olivine cobalt(III) phosphate, Ir_Co, sublattice concentration 1/8 | BEEF-vdW (remark: not the ground state; doubtful: it includes the strain energy of another functional's geometry) | substitution energy: 0.82 eV
trigonal Co-Pt compound CoPt [P-3m1] | hybrid DFT (HSE06) | calculated band gap: 0.00 eV; vs lab value: CoPt (phase not stated): band gap 0 eV (metallic, no gap)
trigonal LiYCu2P2 (lithium yttrium copper phosphide) [P-3m1] | DFT (r2SCAN) | volume per atom: 15.0 Å3/atom
orthorhombic TaO2I [Cmcm], atomically thin sheet, 1 monolayer | r2SCAN+D3(BJ) | IP: 5.79 eV
orthorhombic Ga3AlAs2Sb2 [Amm2], Ge_As (next to 2 Al and 2 Ga), Ge doping level: 12.5% | hybrid DFT (HSE06) | calculated largest energy gap near the Fermi level: 0.532 eV | calculated E_LUMO − E_HOMO: 0.000 eV
Ti3Al [P63/mmc], (10-10) surface, 9.9 Å film | hybrid DFT (HSE06) (remark: doubtful) | work function Φ: 3.45 eV
monoclinic AgInSTe(010) surface [Cc], 13.0 Å thick film | MS1 | E_vac − E_CBM: 4.33 eV
tetragonal Fe-Co-Pd-Ni compound Fe4CoPd2Ni [P4mm] | DFT (PBEsol) | lattice constant a: 2.639 Å | length of lattice vector c: 13.85 Å | crystallographic density D_x: 9.534 g/cm³ | average nearest-neighbour interatomic distance: 2.515 Å | shortest interatomic distance: 2.400 Å
YScCTe [P63mc] | GAM (remark: doubtful: it includes the strain energy of another functional's geometry) | formation energy: -0.27 eV per atom
orthorhombic gadolinium fluoride(010) surface [Pnma], 10.4 Å thick film | HSEsol | maximum site-projected spin moment: 6.943 μ_B
Sc4AgCu2Ga [R-3m], (10-10) surface, 6.7 Å film | r2SCAN+D3(BJ) | N(E) within ~0.2 eV of E_F: 0.842 states/eV per atom
V2AlC MAX phase [P63/mmc], Y substituting for V, 1 in 16 | DFT (PBEsol) | N(E) within ~0.4 eV of E_F: 0.540 states/eV per atom
orthorhombic cobalt sulfarsenide(010) surface [Pmn21], 13.6 Å thick film | DFT (r2SCAN) | average nearest-neighbour interatomic distance: 2.235 Å | z_max − z_min of the slab's atomic positions: 13.27 Å | shortest interatomic distance: 2.111 Å
MgPb2Se3 [P-3m1], (10-10) surface, 3.6 Å film | HSE12 | calculated E_g^dir: 1.812 eV
Hf3S5Se [Cm] | r2SCAN+D3(BJ) | formation energy: -1.84 eV per atom
trigonal Sn3Ge2Se10 [P-3m1], Ga_Sn (site 2 of 2), sublattice concentration 1/9 | r2SCAN+rVV10 (remark: doubtful: it includes the strain energy of another functional's geometry) | substitution energy: 0.67 eV
Rh2CoSe6 (rhodium cobalt selenide), (100) thin film, slab thickness of about 9 Å, indexed in the ordered cell, Se atoms nearest the surface replaced with S | DFT (r2SCAN) (remark: doubtful: the average over energy may be far from the value at the Fermi level itself, and can even change the other way) | N(E) within ~0.2 eV of E_F: 0.700 states/eV per atom
rhombohedral RbCrSe2 (rubidium chromium selenide) [R3m], (11-20) slab, 5.7 Å thick film | BLYP | E_vac − E_CBM: 2.48 eV
LiSnBr3 (lithium tin bromide), neutral V_Sn in a sheet, vs. pure elements, 20 atoms/cell | MACE-MPA-0+D3(BJ) (machine-learned potential) | E_f: 1.99 eV
Heusler MnCo2Ge, Al_Mn, sublattice concentration 1/8 | optB86b-vdW (remark: doubtful: the average over energy may be far from the value at the Fermi level itself, and can even change the other way) | spin polarisation near the Fermi level: 53.60 %
BaCaAsF, (101) film, about 8 Å thick (on the ordered crystal's own axes), with Pb for the outermost Ca | hybrid DFT (HSE06) | IP: 3.99 eV
tetragonal Zr-Pd-Al compound Zr2PdAl(110) surface [P4/mmm], 10.6 Å thick film | hybrid DFT (HSE06) | N(E) within ~0.2 eV of E_F: 0.486 states/eV per atom
ilmenite-type magnesium metagermanate [R-3], In_Mg, sublattice concentration 1/8 | WC (remark: doubtful: it includes the strain energy of another functional's geometry) | substitution energy: 4.88 eV
cubic MgPtAs (magnesium platinum arsenide) [F-43m], neutral Mg_Pt, vs. pure elements, 48 atoms/cell | PET-OMAD-S (machine-learned potential) | E_f: 1.16 eV